formula & symmetry & method & formation energy [eV/atom] & expt. \\
\hline
InSbTe$_3$ & R3m & r2SCANh & -0.3 & - \\
Sr24Hf6O35Te & P1 & DFT (r2SCAN) & -3.1 & - \\
Ba$_2$NiReO$_6$ & Fm$\bar{3}$m & DFT (r2SCAN) & -2.3 & - \\
TbRhPb & P$\bar{6}$2m & DFT (r2SCAN) & -0.8 & - \\
Sm$_3$Cu$_4$Ge$_4$ & Immm & DFT (r2SCAN) & -0.7 & - \\
Sc$_4$Pd$_3$In & R$\bar{3}$m & DFT (r2SCAN) & -0.8 & - \\
HfTaN & P$\bar{3}$m1 & DFT (r2SCAN) & -1.2 & - \\
zinc blende LiF & - & DFT (r2SCAN) & -3.1 & LiF (Fm-3m): formation enthalpy = -616 kJ/mol (298 K) \\